Calculated properties

orthorhombic CsOsNO$_{3}$ (Pnma, no. 62), (010) slab, 7.3 Å thick layer | DFT (PBEsol) | calculated smallest direct gap 3.138 eV
tetragonal NbAsO$_{5}$ (P4/n, no. 85), (100) slab, 6.6 Å thick layer | HSE12+SOC | calculated smallest direct gap 5.099 eV
monoclinic Hf$_{5}$SSe$_{9}$ (Cm, no. 8), 2D sheet, 1L | vdW-DF | calculated smallest direct gap 0.884 eV
monoclinic MgCdTe$_{2}$ (Cm, no. 8), (010) slab, 4.6 Å thick layer | r2SCAN meta-GGA | calculated smallest direct gap 2.868 eV
orthorhombic SnGe$_{3}$ (Pmm2, no. 25), (110) slab, 3.5 Å slab, dangling bonds saturated with H | r2SCAN+SOC | calculated smallest direct gap 3.063 eV
RhPoBr (C2/m) | HSE06+D3 | calculated smallest direct gap 1.445 eV
scheelite-type SrCrO$_{4}$, (001) slab, 9.2 Å thick layer | HSE06 hybrid DFT | calculated smallest direct gap 4.004 eV
monoclinic Mg$_{2}$TaN$_{3}$ (C2/m, no. 12) | DFT-LDA | calculated smallest direct gap 1.452 eV
tetragonal NaBGeO$_{4}$ (I$\bar{4}$, no. 82), (100) slab, 7.2 Å thick layer | r2SCAN meta-GGA | calculated smallest direct gap 3.503 eV
cubic MgInBi (F$\bar{4}$3m, no. 216), (110) slab, 5.0 Å thick layer | HSE06 hybrid DFT | calculated smallest direct gap 0.540 eV
Al2AsSb (Pmc21), (010) surface, 21.7 Å film | HISS | calculated smallest direct gap 1.574 eV
monoclinic BaSnNb$_{2}$O$_{8}$ (C2/m, no. 12), (110) slab, 10.0 Å thick layer | r2SCAN+SOC | calculated smallest direct gap 4.322 eV
orthorhombic Zn$_{2}$AlNO$_{2}$ (Cmc2$_{1}$, no. 36), (100) slab, 4.7 Å thick layer | HSE06 hybrid DFT | calculated smallest direct gap 3.438 eV
monoclinic InGaS$_{2}$ (Cm, no. 8), 2D sheet, 3L | mBEEF | calculated smallest direct gap 2.524 eV
monoclinic SrH$_{2}$PbO$_{2}$Br$_{2}$ (Cm, no. 8), (010) slab, 6.0 Å thick layer | HSE06 hybrid DFT | calculated smallest direct gap 4.288 eV
orthorhombic Ga$_{4}$AlPSb$_{4}$ (Imm2, no. 44) | HSE06 hybrid DFT | calculated smallest direct gap 0.869 eV